First-principles data

Formula & Symmetry & Case & Theory & Remark & Result \\
\hline
Ga-Zn-O in the amorphous phase (Ga:Zn at. ratio 1:2) & - & Zn atom (bonded to 4 O; 3.61 Å from the defect) at interstitial H (charge -1; as a hydroxyl; nearest metals Zn at 2.5 Å, Zn at 2.7 Å, Zn at 2.8 Å, Ga at 2.9 Å and Ga at 3.0 Å) & r2SCAN & not checked against measurements; a learned potential made the glass; it may ionize in a larger cell; metals trap two of the electrons, and in HSE06 such forms are almost never as stable as charge +1; without the cell's charged background, about 0.2 eV higher per unit of positive charge; with the core hole its sign may differ & initial-state Zn 1s core-level binding energy shift relative to the Zn average in the defect-free film -0.56 eV; initial-state chemical shift of the Zn 1s XPS binding energy from the same atom's defect-free value -0.05 eV \\
OH-terminated amorphous Al2O3 (7.2 OH nm⁻²) & - & F atom (bonded to Hf, and to Al of the surface) of intact adsorbed HfF4, adsorbate coverage of 0.90 per nm² & HSE06 ΔSCF on r²SCAN+rVV10 geometries & not checked against measurements; one small patch, and a learned potential made the glass; the surface is metastable, as it has a lower form; a bond of the surface opens & F 1s binding energy minus that of F bonded to Hf in gaseous HfF4 -2.41 eV \\
rupture of the silicon–oxygen bond of the low-k organosilicate model compound Si(CH3)2(OH)-OH by HF in an aqueous medium & - & associative attack at 1 molar etchant, with 3 more water molecules included explicitly & ωB97M-V/C-PCM//B3LYP-D4 & this method missed its lab check & relative Gibbs energy of the pre-reactive complex (25 °C, separated reactants as zero) 17.8 kJ mol⁻¹; relative Gibbs free energy of TS1 (Si-F bond forming and 3 H transfers, 25 °C, separated reactants set to zero) 96.5 kJ mol⁻¹; Gibbs free energy change for forming the intermediate adduct from the separated reactants at 25 °C 87.9 kJ mol⁻¹; G(product complex) − G(separated reactants) at 25 °C -6.6 kJ mol⁻¹ \\
bare, unpassivated (110) RuAl & - & surface Ru atom (bonded to 6 Al and 4 Ru, and to O of the adsorbate; 0.1 Å above the adsorbate-free surface's top heavy atom) beside intact adsorbed SiMe3(OH), adsorbate coverage of 1.00 per nm² & RPBE ΔSCF on r²SCAN+rVV10 geometries & its lab check passed, but had no case like this & ΔBE(Ru 3d5/2) vs. the substrate peak 0.09 eV \\
oxygen interstitial in the subsurface region of Rh(110) & - & 1.6 × 10¹⁴ O atoms/cm², most stable position down to a depth of 2.15 Å & r²SCAN+rVV10 on rescaled rev-vdW-DF2 geometries & the same calculation in rev-vdW-DF2 missed its lab check on pure metals & oxygen absorption energy from H2O gas with release of H2 gas (positive = endothermic) 3.22 eV; energy relative to adsorbed O 3.08 eV \\
PtLaSi2 & Cmcm & r2SCAN cell and atomic positions, with b > a > c & PBEsol + Boltzmann transport with a constant mean free path & not checked against measurements & orbital magnetoresistance with the field perpendicular to the current (three-axis average, field × mean free path = 100 T nm) 2.1 %; orbital magnetoresistance with the field perpendicular to the current (three-axis average, field × mean free path = 1000 T nm) 48 %; orbital Δρ/ρ (B ∥ I, three-axis average, Bℓ = 100 T nm) 0.74 %; orbital Δρ/ρ (B ∥ I, three-axis average, Bℓ = 1000 T nm) 14 % \\
BCl2 adsorbed on the Ru(0001) surface precovered with 23.6 × 10^14 B atoms/cm² & - & supercell area of 1.02 nm² & rev-vdW-DF2 & this method missed its lab check on clean surfaces; the layer has a lower arrangement that the search missed; the search may have missed a lower arrangement of the layer & E_form (ref. HCl(g), BH3(g), H2(g)) -3.05 eV \\
SrTiO3 in its perovskite form & - & (111) film clamped to the lattice of SrVO3, space group P-1, pseudocubic axes a ≤ b ≤ c, single domain at 0 K and fixed strain & LDA & the same calculation in r2SCAN+rVV10 missed its lab check; functionals disagree over twofold along one direction; omits the quantum motion that keeps real SrTiO3 non-polar & smallest principal component of the static permittivity tensor 149; second-largest principal static dielectric constant 186; largest eigenvalue of the static dielectric tensor 236 \\